DFT results

| compound | symmetry | theory | result |
|---|---|---|---|
| CaOsSi | P4/nmm | r2SCAN | magnitude of the Os quadrupole coupling constant 680 MHz; frequency of the uppermost Os NQR line 340 MHz |
| Ca2NiIrSn4 | Amm2 | r2SCAN | magnitude of the Ir quadrupole coupling constant 211 MHz; frequency of the uppermost Ir NQR line 113 MHz |
| PuNiIr | Imma | r2SCAN | magnitude of the Ir quadrupole coupling constant 498 MHz; frequency of the uppermost Ir NQR line 254 MHz |
| Li4InOsO6 | C2 | r2SCAN | magnitude of the Os quadrupole coupling constant 44.4 MHz; frequency of the uppermost Os NQR line 22.7 MHz |
| LaAuSi3 | I4mm | r2SCAN | magnitude of the Au quadrupole coupling constant 89.2 MHz; frequency of the uppermost Au NQR line 44.6 MHz |
| LaAg3Au | I4mm | r2SCAN | magnitude of the Au quadrupole coupling constant 363 MHz; frequency of the uppermost Au NQR line 181 MHz |
| Hf4NiIr3 | I4/mmm | r2SCAN | magnitude of the Ni quadrupole coupling constant 0.799 MHz; frequency of the uppermost Ni NQR line 0.400 MHz |
| Ca2LaSn | P4/mmm | r2SCAN | magnitude of the La quadrupole coupling constant 40.7 MHz; frequency of the uppermost La NQR line 8.72 MHz |
| Ba2IrF8 | C2/m | r2SCAN | magnitude of the Ir quadrupole coupling constant 767 MHz; frequency of the uppermost Ir NQR line 406 MHz |
| Sr2CeOsO6 | P21/c | r2SCAN | magnitude of the Os quadrupole coupling constant 473 MHz; frequency of the uppermost Os NQR line 249 MHz |
| Y6ScIn2 | C2/m | r2SCAN | magnitude of the In quadrupole coupling constant 146 MHz; frequency of the uppermost In NQR line 24.1 MHz |
| Ti2IrCu | P4/mmm | r2SCAN | magnitude of the Ir quadrupole coupling constant 117 MHz; frequency of the uppermost Ir NQR line 58.5 MHz |